Computed values

adsorbate-free GaN(10$\bar{1}$0), ordered monolayer of the thiol C6H6S (R-SH → RS* + H*, R = phenyl, H* on a surface anion), 3.04 molecules/nm², 1 per cell by rev-vdW-DF2 (remark: this kind of calculation missed its lab check; such tilts were far too large) -> tilt angle of the tails relative to the surface normal 58 °